Q: What does r²SCAN give for Cr$_3$RhIr$_4$ (space group No. 139)?
A: The highest spin moment in any atom-centred sphere is 2.61 μB.

Task: estimate the r²SCAN result for Sc$_2$IrPd$_3$Sn$_4$ (space group No. 115).
Answer: number of electrons in occupied 3d states per Sc atom 1.7, E$_F$-referenced center of mass of the occupied Sc 3d partial DOS -1.64 eV, number of electrons in occupied 4d states per Pd atom 9.3, E$_F$-referenced center of mass of the occupied Pd 4d partial DOS -3.58 eV, number of electrons in occupied 5d states per Ir atom 8.2 and E$_F$-referenced center of mass of the occupied Ir 5d partial DOS -2.85 eV

Task: estimate the r²SCAN+rVV10 shifted to the HSE06 gap result for C$_{12}$H$_{20}$N$_2$O$_2$ (space group No. 2).
Answer: RI at 589 nm (vibration direction 51° from a) 1.55, index of refraction at 589 nm along a principal axis tilted 43° from b 1.67 and RI at 589 nm (vibration direction 40° from a) 1.97

Task: estimate the r²SCAN+U+rVV10 result for Mg$_3$CrBr$_8$ (space group No. 12).
Answer: hole effective mass along the b axis 47 m_e